Simulation summary

Within GGA-PBEsol, the (110) surface of FeCo2Pt3Ni2 (P4mm) (9.4 Å film) is found to have a surface energy of 2.48 J/m2.
Within HSE, a neutral palladium-on-indium antisite defect (PdIn) in Pd2Au3In3 (P31m) (24-atom cell, from the pure elements) (remark: doubtful: it includes the strain energy of another functional's geometry) is found to have a formation energy of 0.51 eV.
HfSe (I41md) was studied in r²SCAN, where its volume equals 19.4 Å³/atom.
Within r²SCAN, Pb substituting for As in Ti2NiAs (P-1) (1 in 8) is found to have a substitution energy of 3.04 eV.